Calculated properties

Compound, System, Functional, Remark, Thermochemical threshold energy at 0 K [eV]
electron-attachment-induced fragmentation of vapor-phase CrO2Br2 into CrO2Br⁻ and neutral Br, -, PBE0-D3(BJ)//ωB97X-D3(BJ), not checked against measurements; the double hybrid and the other functionals disagree, -1.20
the gas-phase dissociative electron attachment e⁻ + SbH2Et → SbH2 + C2H5⁻, -, ωB97M-V//ωB97X-D3(BJ), not checked against measurements, 2.49
gas-phase ion-pair formation e⁻ + AgCp → Ag⁺ + Cp⁻ + e⁻, -, r2SCAN-D4//ωB97X-D3(BJ), not checked against measurements, 7.56
gas-phase dissociative ionization e⁻ + GeCl2(SMe2) → GeCl(SMe2)⁺ + Cl + 2 e⁻, -, r2SCAN-D4//ωB97X-D3(BJ), not checked against measurements, 10.37
electron-induced dipolar dissociation (DD) of an isolated GeF molecule into Ge⁺ and F⁻, -, PBE0-D3(BJ)//ωB97X-D3(BJ), not checked against measurements, 9.78
gas-phase electron-impact dissociative ionization SnCl3Br + e⁻ → Br⁺ + SnCl3 + 2e⁻, -, ωB97M-V//ωB97X-D3(BJ), not checked against measurements, 14.66
gas-phase dissociative ionization e⁻ + HfCp(NMe2) → HfCp + NMe2⁺ + 2 e⁻, -, PBE0-D3(BJ)//ωB97X-D3(BJ), "not checked against measurements; a ground state's spin is unsure; the ion is taken intact, though it has a lower isomer", 12.46
gas-phase ion-pair formation e⁻ + tBu-amd → CH3C(N)NC(CH3)3⁻ + tBu⁺ + e⁻, "parent molecule: the neutral radical of the N,N'-di-tert-butylacetamidinato ligand", B2GP-PLYP-D3(BJ)//ωB97X-D3(BJ), not checked against measurements, 7.48
reaction GeH3(SH)(g) + e⁻ → GeH3(g) + SH⁺(g) + 2e⁻, -, CCSD(T)//ωB97X-D3(BJ), not checked against measurements, 13.63
gas-phase ion-pair formation e⁻ + ZnCl(hfac) → Zn(hfac)⁺ + Cl⁻ + e⁻, hfac: hexafluoroacetylacetonato, r2SCAN-D4//ωB97X-D3(BJ), not checked against measurements, 8.82
electron-impact dissociative attachment of MnOBr2 gas forming MnBr2 and O⁻, -, B2GP-PLYP-D3(BJ)//ωB97X-D3(BJ), not checked against measurements; spin-contaminated, 0.24
dissociative ionization of gas-phase MgF2 by electron impact to give MgF⁺ + F + 2e⁻, -, r2SCAN-D4//ωB97X-D3(BJ), not checked against measurements, 13.75